formula & symmetry & theory & result \\
\hline
YCu$_2$Ga$_3$ & C2/m & r²SCAN & nearest neighbours (Cu–Ga) 2.38 Å; nearest neighbours (Ga–Ga) 2.47 Å; nearest neighbours (Y–Ga) 3.03 Å; nearest neighbours (Y–Cu) 3.06 Å \\
Sc$_2$HfPt$_2$ & P4/mbm & r²SCAN & nearest neighbours (Sc–Pt) 2.76 Å; nearest neighbours (Hf–Pt) 2.79 Å \\